Formula & Space group & System & Method & Result \\
\hline
orthorhombic germylrubidium (RbGeH3) & Pnma, orthorhombic & gap: HSE06, wavelength: 589, thickness: 500 & an independent-particle absorption spectrum (r²SCAN+rVV10, shifted to HSE06's gap) & theoretical absorption onset offset E_onset − Eg 0.13 eV; index of refraction at 589 nm 1.99; birefringence (λ = 589 nm) 0.055 \\
monoclinic BiGaO3 & Cm, monoclinic & gap: HSE06, wavelength: 589, thickness: 500 & an independent-particle absorption spectrum (r²SCAN+rVV10, shifted to HSE06's gap) & theoretical absorption onset offset E_onset − Eg 0.76 eV; polarization anisotropy of the absorption onset 0.52 eV; abs. coeff. (589 nm) 0.00 per μm; photovoltaic efficiency limit for an absorber thickness of 500 nm 0.0 %; index of refraction at 589 nm 2.31; birefringence (λ = 589 nm) 0.154 \\